rev-vdW-DF2 predicts that N2H4 adsorbed on Ru(10-15) precovered with 2.4 Me-amd per nm² (1.69 nm² cell, Me-amd: N,N'-dimethylacetamidinate) has a nearest-neighbour N_ads–Ru_surf distance of 2.18 Å, a length of the N–H bond in the adsorbed state of 1.03 Å and a nitrogen–nitrogen bond length in the adsorbate of 1.48 Å.